{"compound": "Ni3 Si1", "space_group": "Pm3̄m", "system": "migration of the He interstitial, under 1 bar of He, as if the solution stayed dilute and no compound formed", "method": "r2SCAN + harmonic transition-state theory", "remark": "not checked against measurements", "log10 permeability in atoms/(m·s) at 100 °C": -59.2, "log10 permeability in atoms/(m·s) at 400 °C": -25.2, "log10 permeability in atoms/(m·s) at 800 °C": -9.5}
{"compound": "Al1 N2 Ti1", "space_group": "I4₁/amd", "system": "migration of the P interstitial, at rest P takes a site of N and pushes that atom out, in the fastest direction, within the (001) plane, under 1 bar each of PH3 and H2, as if the solution stayed dilute and no compound formed", "method": "RPBE + harmonic transition-state theory on rescaled r2SCAN geometries and vibrations", "remark": "not checked against measurements; the small cell strains the interstitial, raising its energy; the small cell strains the saddle, raising its energy; one saddle of the network is mostly a move of host atoms, with an assumed prefactor", "log10 permeability in atoms/(m·s) at 100 °C": -97.0, "log10 permeability in atoms/(m·s) at 400 °C": -43.6, "log10 permeability in atoms/(m·s) at 800 °C": -18.8}